Calculated properties

compound	case	method	remark	⁶⁷Zn NMR quadrupolar coupling parameter C_Q [MHz]
amorphous GaZnO_x (Ga/Zn = 2/1)	Zn atom (bonded to 4 O at 1.87 to 1.99 Å), defect-free, melt-quenched sample 8	LAK on r2SCAN geometries	such values missed their lab check; a learned potential made the glass; the sign means little, as η is near 1	20.5